Simulation summary

Crystal & Symmetry & Functional & Remark & Magnetic moment [μ_B/atom] \\
\hline
Cs$_2$NiO$_3$ & Cmcm, #63 & r²SCAN+rVV10 & - & 0.00 \\
VCrB$_3$ & Cmcm, #63 & PBE & - & 0.00 \\
BaCdAs & Cmc2$_1$, #36 & r2SCAN & - & 0.00 \\
RbCoF$_4$ & Cm, #8 & r²SCAN+U & the magnetic order is undecided & 0.22 \\